First-principles data

When the F$_\text{O}$–V$_\text{O}$ pair in monoclinic ZrO$_2$ (charge +1, on the O site with 4 Zr at 2.15 to 2.27 Å and the O site with 3 Zr at 2.05 to 2.16 Å, atom: F with 3 Zr at 2.17 to 2.30 Å and 6 O at 2.50 to 2.80 Å, part of the defect) is calculated with PBEsol ΔSCF on r²SCAN geometries (remark: such values missed their lab check, which had only other elements), the F 1s binding energy minus that of fluorine substituting for oxygen in charge state +1 is -0.08 eV.
When F on O's site in a stack of monoclinic HfO2(010) between TiN(001) electrodes with 3.7 more O per nm² (2.0 Å from the electrode's outer plane at interface 1, at a site bonded to 2 Hf + 1 Ti, 9.4×10¹³ per cm²) is calculated with HSE06 (remark: one site in one model; not checked against measurements), the E$_f$(E$_F$,electrode) relative to molecular F$_2$ and molecular O$_2$ is -0.14 eV.
When a C atom (bonded to 2 H, C and Al; one of 3 alike) of intact adsorbed AlEt3 on β-Si$_3$N$_4$(0001) surface with 6.0 NH$_2$ and 6.0 NH groups per nm² (coverage 0.67 per nm²) is calculated with HSE06 ΔSCF on r²SCAN+rVV10 geometries (remark: its lab check passed, but had no case like this), the C 1s binding energy (referenced to the vacuum level of the adsorbate-free surface, calibrated to one measured line) is 287.00 eV.
When an O atom (of a hydroxyl; neighbours Zn at 1.98 Å (which has 5 O), In at 2.24 Å (5 O); H at 0.999 Å; 1.0 Å from the defect) at interstitial H (charge -1; as a hydroxyl; nearest metals Zn at 2.4 Å, Zn at 2.4 Å, Zn at 2.5 Å, In at 2.7 Å and In at 3.0 Å) in a-InZnO (In:Zn = 1:1) is calculated with r²SCAN ΔSCF (remark: a learned potential made the glass; it may ionize in a larger cell; metals trap two of the electrons, and in HSE06 such forms are almost never as stable as charge +1; without the cell's charged background, about 0.2 eV higher per unit of positive charge), the O 1s core-level shift (CLS) from the mean O binding energy in the pristine film is 0.10 eV.